Crystal; Symmetry; System; Method; Mean distance to the nearest neighbour [Å]; Distance between the film's outermost nuclei [Å]; Shortest distance between two atoms [Å]
monoclinic Ga2AlB2As5(010) surface; Cm, no. 8; 5.6 Å thin film; hybrid DFT (HSE06); 2.210; 4.602; 2.014